First-principles data

Within PET-OMat-S (machine-learned potential), rhombohedral PdLi₆ [R3̄m] is found to have a G_VRH of 6.47 GPa, a Hill-averaged Young's modulus of 17.77 GPa, a C11 of 42.66 GPa, a C12 of 16.78 GPa, a C13 of 11.82 GPa and a C33 of 42.77 GPa. tetragonal Ba₄CaO₅ [I4/m] (lattice parameters set to Sr₄CaO₅ values) was studied in MACE-MPA-0 (machine-learned potential), where its G_VRH equals 55.49 GPa, its Hill-averaged Young's modulus equals 147.6 GPa, its C11 equals 264.1 GPa, its C12 equals 107.8 GPa, its C13 equals 73.06 GPa and its C33 equals 270.5 GPa. cubic V₁₂PbAs₃ [Fm3̄] was studied in PET-MAD-S 1.6 (machine-learned potential), where its G_VRH equals 101.0 GPa, its Hill-averaged Young's modulus equals 256.6 GPa, its C11 equals 361.0 GPa, its C12 equals 99.76 GPa, its C44 equals 84.90 GPa and its Poisson's ratio from the Hill-averaged bulk and shear moduli equals 0.271. orthorhombic YbRuS₃ [Pnma] was studied in DFT-PBEsol, where its G_VRH equals 41.91 GPa, its Hill-averaged Young's modulus equals 110.3 GPa, its Poisson's ratio from the Hill-averaged bulk and shear moduli equals 0.316, its polycrystalline longitudinal sound velocity equals 4.665 km/s, its shear sound speed (polycrystalline) equals 2.421 km/s and its Debye temperature from elastic constants equals 312.5 K. Within MACE-MPA-0 (machine-learned potential), monoclinic Cd₃Hg₂Se₂Te₃ [Cm] is found to have a G_VRH of 12.92 GPa, a Hill-averaged Young's modulus of 34.55 GPa, a Poisson's ratio from the Hill-averaged bulk and shear moduli of 0.337, a polycrystalline longitudinal sound velocity of 2.919 km/s, a shear sound speed (polycrystalline) of 1.447 km/s and a Debye temperature from elastic constants of 148.6 K. Within PET-OMat-S (machine-learned potential), orthorhombic Cs₂PtBi₂ [Cmcm] is found to have a G_VRH of 5.96 GPa, a Hill-averaged Young's modulus of 15.64 GPa, a Poisson's ratio from the Hill-averaged bulk and shear moduli of 0.311, a polycrystalline longitudinal sound velocity of 1.804 km/s, a shear sound speed (polycrystalline) of 0.945 km/s and a Debye temperature from elastic constants of 89.33 K. tetragonal AgLi₈ [I4/mmm] was studied in PET-OMat-S (machine-learned potential), where its G_VRH equals 7.85 GPa, its Hill-averaged Young's modulus equals 20.49 GPa, its C11 equals 30.44 GPa, its C12 equals 7.00 GPa, its C13 equals 14.91 GPa and its C33 equals 22.89 GPa. Within SevenNet-l3i5 (machine-learned potential), rhombohedral InGa₆Sb₃As₄ [R3m] is found to have a G_VRH of 21.38 GPa, a Hill-averaged Young's modulus of 55.46 GPa, a C11 of 75.65 GPa, a C12 of 30.50 GPa, a C13 of 28.81 GPa and a C33 of 82.38 GPa. rhombohedral SrPbSSe [R3m] was studied in MACE-MPA-0 (machine-learned potential), where its G_VRH equals 25.35 GPa, its Hill-averaged Young's modulus equals 63.48 GPa, its C11 equals 75.41 GPa, its C12 equals 22.62 GPa, its C13 equals 30.41 GPa and its C33 equals 66.17 GPa. ZnGeO3 [R32] (on the lattice of NiGeO3) was studied in DFT-PBEsol, where its G_VRH equals 80.90 GPa, its Hill-averaged Young's modulus equals 217.8 GPa, its C11 equals 366.4 GPa, its C12 equals 218.1 GPa and its C13 equals 148.1 GPa. Within PET-OMAD-S (machine-learned potential), orthorhombic LiAgIn₂Sn₂Se₈ [Imm2] is found to have a G_VRH of 16.43 GPa, a Hill-averaged Young's modulus of 44.48 GPa, a Poisson's ratio from the Hill-averaged bulk and shear moduli of 0.353, a polycrystalline longitudinal sound velocity of 3.564 km/s, a shear sound speed (polycrystalline) of 1.697 km/s and a Debye temperature from elastic constants of 193.8 K. tetragonal URh₅Al₂ [I4/mmm] was studied in MACE-MPA-0 (machine-learned potential), where its G_VRH equals 78.50 GPa, its Hill-averaged Young's modulus equals 208.8 GPa, its C11 equals 312.1 GPa, its C12 equals 154.3 GPa, its C13 equals 160.2 GPa and its C33 equals 272.9 GPa. Within PET-OMat-S (machine-learned potential), orthorhombic Gd₂Ni₈PbGe [Immm] is found to have a G_VRH of 51.53 GPa, a Hill-averaged Young's modulus of 135.9 GPa, a Poisson's ratio from the Hill-averaged bulk and shear moduli of 0.319, a polycrystalline longitudinal sound velocity of 4.465 km/s, a shear sound speed (polycrystalline) of 2.302 km/s and a Debye temperature from elastic constants of 310.2 K. hexagonal ZrV₃C₂N₂ [P6̄m2] was studied in PET-OMat-S (machine-learned potential), where its G_VRH equals 148.9 GPa, its Hill-averaged Young's modulus equals 378.1 GPa, its C11 equals 448.9 GPa, its C12 equals 115.1 GPa, its C13 equals 200.3 GPa and its C33 equals 585.2 GPa. Within PET-MAD-S 1.6 (machine-learned potential), monoclinic Ga₂Al₄Sb₅As [Cm] is found to have a G_VRH of 29.52 GPa, a Hill-averaged Young's modulus of 74.60 GPa, a Poisson's ratio from the Hill-averaged bulk and shear moduli of 0.264, a hardness (Vickers, empirical estimate) of 4.458 GPa, a polycrystalline longitudinal sound velocity of 4.487 km/s and a shear sound speed (polycrystalline) of 2.542 km/s. monoclinic PbTiP₂O₈ [C2/m] was studied in MACE-MPA-0 (machine-learned potential), where its G_VRH equals 40.05 GPa, its Hill-averaged Young's modulus equals 99.67 GPa, its Poisson's ratio from the Hill-averaged bulk and shear moduli equals 0.244, its polycrystalline longitudinal sound velocity equals 5.153 km/s, its shear sound speed (polycrystalline) equals 2.998 km/s and its Debye temperature from elastic constants equals 412.6 K. Within PET-MAD-S 1.6 (machine-learned potential), monoclinic Sc₆SnTe₄S [C2/m] is found to have a G_VRH of 37.18 GPa, a Hill-averaged Young's modulus of 92.62 GPa, a Poisson's ratio from the Hill-averaged bulk and shear moduli of 0.245, a polycrystalline longitudinal sound velocity of 4.554 km/s, a shear sound speed (polycrystalline) of 2.645 km/s and a Debye temperature from elastic constants of 301.9 K. orthorhombic InAl₄PAs₄ [Imm2] was studied in DFT-r2SCAN, where its G_VRH equals 42.15 GPa, its Hill-averaged Young's modulus equals 106.5 GPa, its Poisson's ratio from the Hill-averaged bulk and shear moduli equals 0.264, its hardness (Vickers, empirical estimate) equals 6.364 GPa and its polycrystalline longitudinal sound velocity equals 5.779 km/s. SrCd3Al2 [P6/mmm] (on the lattice of SrAg3Al2) was studied in SevenNet-0 (machine-learned potential), where its G_VRH equals 27.77 GPa, its Hill-averaged Young's modulus equals 75.85 GPa, its C11 equals 112.1 GPa, its C12 equals 66.12 GPa, its C13 equals 87.85 GPa and its C33 equals 183.6 GPa. Within DFT-PBEsol, rhombohedral Ba₄AsO₆ [R3̄c] is found to have a G_VRH of 36.98 GPa, a Hill-averaged Young's modulus of 95.81 GPa, a C11 of 127.0 GPa, a C12 of 55.57 GPa, a C13 of 42.39 GPa and a C33 of 170.9 GPa. monoclinic BaNaBiS₃ [P2₁/m] was studied in MACE-MPA-0 (machine-learned potential), where its G_VRH equals 14.51 GPa, its Hill-averaged Young's modulus equals 37.91 GPa, its Poisson's ratio from the Hill-averaged bulk and shear moduli equals 0.306, its polycrystalline longitudinal sound velocity equals 3.351 km/s, its shear sound speed (polycrystalline) equals 1.771 km/s and its Debye temperature from elastic constants equals 194.5 K. rhombohedral La₅Sc₃Sb₈ [R3̄m] was studied in PET-OMAD-S+D3(BJ) (machine-learned potential), where its G_VRH equals 18.45 GPa, its Hill-averaged Young's modulus equals 50.09 GPa, its C11 equals 85.72 GPa, its C12 equals 36.69 GPa, its C13 equals 53.20 GPa and its C33 equals 69.02 GPa. cubic NiTe₂ [Pa3̄] (lattice parameters set to PdTe₂ values) was studied in PET-MAD-S 1.6 (machine-learned potential), where its G_VRH equals 13.24 GPa, its Hill-averaged Young's modulus equals 35.13 GPa, its C11 equals 40.51 GPa, its C12 equals 30.44 GPa, its C44 equals 24.71 GPa and its Poisson's ratio from the Hill-averaged bulk and shear moduli equals 0.327. Within PET-OMat-S (machine-learned potential), monoclinic Cr₃W₆Re₂ [C2/m] is found to have a G_VRH of 123.0 GPa, a Hill-averaged Young's modulus of 320.8 GPa, a Poisson's ratio from the Hill-averaged bulk and shear moduli of 0.304, a polycrystalline longitudinal sound velocity of 5.140 km/s, a shear sound speed (polycrystalline) of 2.725 km/s and a Debye temperature from elastic constants of 368.7 K.